Al3P2As (P3m1) by GGA-PBEsol (remark: doubtful: it includes the strain energy of another functional's geometry) -> formation energy -0.5 eV/atom
Ba2SrTi3O9 (barium strontium titanium oxide) (P4mm) by SevenNet-l3i5+D3(BJ) (machine-learned potential) -> formation energy -3.2 eV/atom
HfSi3O8 (Fmm2) by GGA-PBEsol -> formation energy -3.0 eV/atom
KLiTa2O6 (R3m) by GGA-PBE -> formation energy -2.3 eV/atom
PbTiO2Se (P4/mmm) by SevenNet-0 (machine-learned potential) -> formation energy -1.6 eV/atom
intermetallic NbTaMo2 (P4/mmm) by PET-OMAD-S (machine-learned potential) -> formation energy -0.1 eV/atom
Hg6SeTe5 (Cm) by PBE+D3 (remark: doubtful: it includes the strain energy of another functional's geometry) -> formation energy -0.1 eV/atom
intermetallic Sc2GaBi3 (P-6m2) by PET-OMat-S (machine-learned potential) -> formation energy -0.3 eV/atom
cubic BaBiO3 (Fm-3m) by GGA-PBE -> formation energy -1.7 eV/atom
SbAlP2 (R3m) by DFT-LDA -> formation energy 0.0 eV/atom
KCuO (potassium copper oxide) (I4/mmm) by LAK (remark: doubtful: it includes the strain energy of another functional's geometry) -> formation energy -1.2 eV/atom
CoNi2Si6 (cobalt nickel silicide) (Cmmm) by revPBE (remark: doubtful: it includes the strain energy of another functional's geometry) -> formation energy -0.3 eV/atom
WAg (Cmme) by GGA-PBEsol -> formation energy 0.3 eV/atom
intermetallic CuCo2Pd (P4mm) by DFT-LDA -> formation energy 0.1 eV/atom
AuO2 (gold oxide) (P4_2/mnm) by GGA-PBEsol (remark: doubtful: it includes the strain energy of another functional's geometry) -> formation energy 0.1 eV/atom
Nb2CTi (R-3m) by LAK (remark: doubtful: it includes the strain energy of another functional's geometry) -> formation energy -0.4 eV/atom